Simulation summary

orthorhombic TiSi2 (titanium disilicide) (Fddd), Cl bound to the Ti vacancy, Cl with 4 Ti and 6 Si neighbors, one Si leaving its site to form the antisite Si_Ti, incl. vacancy formation, μ_Cl from HCl consumed and H2 released, μ_Ti from pure Ti / DFT (r2SCAN) (remark: not checked against measurements) / dissolution energy neglecting zero-point vibrations 5.91 eV / solution energy E_sol including zero-point energy 5.90 eV
pair of neutral Li and As atoms in vacuum, collision: head-on, energy: CM frame, electronic state: lowest found / scalar-relativistic MP2 (remark: not checked against measurements) / distance of closest approach at 1000 eV 0.2749 Å / distance of closest approach at 3000 eV 0.1635 Å
clean (111) surface of copper, reaction [C4H9S]* + MoO2Cl2 → Cl* + [C4H9S]MoO2Cl at a full inhibitor layer of butanethiol (bound by BuSH → C4H9S* + ½ H2; 6.1 per nm²), 1.48 nm² surface unit cell / rev-vdW-DF2//r²SCAN+rVV10 (remark: not checked against measurements) / reaction energy from the separated reactants to the separated products 0.65 eV
anatase TiO2 co-doped with 2 Y on Ti and 2 F on O sites per 8 formula units, most stable configuration found, cell and ions fully relaxed, P-1 symmetry, ideal anatase axes (a ≤ b), single-domain response at fixed strain, T = 0 K / r²SCAN+rVV10 with PBEsol's Born charges and ε∞ (remark: this method missed its lab check; the anatase cell is partly reconstructed) / static relative permittivity εr (lowest principal value) 22.7 / principal static dielectric constant ε2 (ε1 ≤ ε2 ≤ ε3) 38.3 / largest principal component of the total (electronic + ionic) static dielectric tensor 56.2
AlCl3 adsorbate on a clean bixbyite Y2O3(111) slab, molecular adsorption, coverage 0.52 nm⁻² / HSE06-D3//r²SCAN+rVV10 (remark: not checked against measurements; counts from the monomer, though the vapour can be largely dimers; at best metastable, as a reacted form is lower in r2SCAN+rVV10) / adsorption energy (negative if bound) -4.34 eV
the reaction Ru(C2H5)Cp(CO)2* → Ru(C2H5)Cp(CO)* + CO* on Ru(0001) / r²SCAN+rVV10//rev-vdW-DF2 (remark: this method puts whole depositions too far uphill) / energy of reaction with all species adsorbed separately -0.67 eV
β-phase Si3N4(0001) with 6.0 OH and 6.0 NH per square nanometre and O3 adsorbed on it, molecular adsorption, coverage 0.67 nm⁻² / r²SCAN+rVV10 (remark: the gap nearly closes, so it's sensitive to the cell and method; the surface is metastable, as it has a lower form) / net charge of the adsorbed species by Bader partitioning -0.03 e / VL shift upon adsorption -0.14 eV
clean α-Al2O3(0001) slab, C atom (bonded to 3 H and Si; one of 3 alike) of intact adsorbed SiMe3(NMe2), areal coverage of 0.73 per square nanometer / HSE06 ΔSCF on r²SCAN+rVV10 geometries (remark: not checked against measurements) / EB(C 1s) − EB(C 1s of C bonded to 3 H and one Si in SiMe3(NMe2) gas) -0.27 eV
H interstitial in 1:3:6 (In:Ga:Zn) amorphous In-Ga-Zn oxide, 154-atom cell, configuration 5 / r²SCAN + transition-state theory (remark: a learned potential made the glass; the activation energy is too high, to judge by measurements) / log₁₀(D / cm² s⁻¹) in charge state +1 at 100 °C -16.4 / log₁₀(D / cm² s⁻¹) in charge state +1 at 200 °C -13.4 / log₁₀(D / cm² s⁻¹) in charge state +1 at 300 °C -11.5 / log₁₀(D / cm² s⁻¹) in charge state +1 at 400 °C -10.1
barium-doped tetragonal HfO2 (space group P42/nmc) with Ba on 9.38% of its cation sites and compensating vacancies on 4.69% of its O sites, unstressed, disorder represented by a single Hf29Ba3O61 quasirandom cell / HSE06 on r²SCAN+rVV10 geometries (remark: the same calculation in r2SCAN+rVV10 missed its lab check; a more distorted form of the stress-free polar phase is lower; the tetragonal cell is distorted, and is tetragonal only on average) / ΔE relative to the polar Pca2_1 phase -75.3 meV per formula unit
the gas-phase reaction TaCl4(OEt) → TaHCl4 + MeCHO / transition-state theory on r²SCAN-D4//PBE0-D3(BJ) (remark: not checked against measurements; the saddle lies below the separated products) / log10 of the HPL rate constant k∞ in s⁻¹ at 200 °C -7.3 / log10 of the HPL rate constant k∞ in s⁻¹ at 300 °C -3.7 / log10 of the HPL rate constant k∞ in s⁻¹ at 400 °C -1.2
pair of neutral Li and Na atoms in vacuum, collision: head-on, energy: CM frame, electronic state: lowest found / scalar-relativistic PBE0 (remark: not checked against measurements) / distance of closest approach at 1 eV 1.761 Å / distance of closest approach at 3 eV 1.414 Å / distance of closest approach at 10 eV 1.045 Å / distance of closest approach at 30 eV 0.794 Å / distance of closest approach at 100 eV 0.552 Å / distance of closest approach at 300 eV 0.3318 Å